Computed values

We ran PBEsol on rescaled r²SCAN geometries on the substitutional Ti-S pair (both on Cu sites) in Cu (space group Fm-3m, #225) (supercell with 108 lattice sites) (remark: the same calculation in r2SCAN missed its lab check on indium's pairs in Cu and Ag) and found that its binding energy (of the most stable configuration found, positive if they attract) is 0.335 eV.